[r2SCAN+rVV10] trigonal CrNbW2N4 [P3m1]: density of states within about 0.4 eV of the Fermi level = 0.472 states/eV per atom
[PW91] rhombohedral Ge9Sn [R3m], neutral germanium vacancy (V_Ge) (site 6 of 9), calculated in a cell of 30 atoms: density of states within about 0.4 eV of the Fermi level = 0.228 states/eV per atom
[PBE] tetragonal Al4CuNiW2 [P4/mmm]: density of states within about 0.4 eV of the Fermi level = 0.761 states/eV per atom
[PBEsol] tetragonal Zn4Na4AsPSb2 [I4mm] (remark: doubtful): density of states within about 0.4 eV of the Fermi level = 0.067 states/eV per atom
[rev-vdW-DF2] monoclinic MoWTaS6 [Cm], neutral sulfur vacancy (V_S) (site 3 of 6), calculated in a cell of 27 atoms (remark: doubtful): density of states within about 0.4 eV of the Fermi level = 0.336 states/eV per atom
[PBEsol] monoclinic Al3Cu5 [C2/m]: density of states within about 0.4 eV of the Fermi level = 0.294 states/eV per atom
[PBEsol] L10 FeNi [P4/mmm], (001) biaxial strain, ε∥ = -4.5%: density of states within about 0.4 eV of the Fermi level = 0.910 states/eV per atom, spin polarisation near the Fermi level = -11.91 %, largest spin moment on one atom = 2.326 μB; vs experiment: unstrained Fe0.5Ni0.5 (alloy, Fm-3m): ordered moment 2.54 μB (single crystal, for Fe, 300 K, disordered, neutron scattering)
[TPSS] orthorhombic AlCuAg [Imm2], cadmium-on-aluminum substitution (Cd_Al), doped with 20% cadmium: density of states within about 0.4 eV of the Fermi level = 0.227 states/eV per atom
[PBEsol] tetragonal CaSr [P4/mmm], neutral strontium vacancy (V_Sr), calculated in a cell of 32 atoms: density of states within about 0.4 eV of the Fermi level = 1.268 states/eV per atom
[r²SCAN] rhombohedral Al4CoRu [R-3m]: density of states within about 0.4 eV of the Fermi level = 0.491 states/eV per atom
[r²SCAN] trigonal Ti3CN2 [P-3m1], hafnium-on-titanium substitution (Hf_Ti) (next to 3 C and 3 N), doped with 8.33% hafnium: density of states within about 0.4 eV of the Fermi level = 0.357 states/eV per atom
[LDA] trigonal Al2InN2P [P3m1], carbon-on-nitrogen substitution (C_N) (next to 3 Al and 1 In), doped with 12.5% carbon: density of states within about 0.4 eV of the Fermi level = 0.090 states/eV per atom
[PBE] WSiC2 [P63mc]: density of states within about 0.4 eV of the Fermi level = 0.447 states/eV per atom
[PBE] TaSe2 (tantalum diselenide), chlorine-on-selenium substitution (Cl_Se) in a sheet, doped with 7.14% chlorine: density of states within about 0.4 eV of the Fermi level = 0.597 states/eV per atom
[r²SCAN] hexagonal NiVSi [P-62m], antimony-on-silicon substitution (Sb_Si) (next to 6 Ni and 3 V), doped with 16.7% antimony (remark: not the ground state): density of states within about 0.4 eV of the Fermi level = 0.638 states/eV per atom, spin polarisation near the Fermi level = 23.77 %, net spin moment of the cell = 8.882 μB, largest spin moment on one atom = 1.444 μB
[WC] Fe4S2TeSe, sheet (remark: doubtful): density of states within about 0.4 eV of the Fermi level = 0.711 states/eV per atom